{"compound": "an S vacancy with added F near the interface of amorphous HfO2 on monolayer WS2", "system": "1.5 Å into the monolayer WS2 from interface 1", "method": "HISS", "remark": "one site in one model; includes a wider rearrangement of the stack; its depth differs with its charge; the same calculation in HSE06 missed its lab check", "transition level above valence band of monolayer WS2 (0/-2) [eV]": 1.89}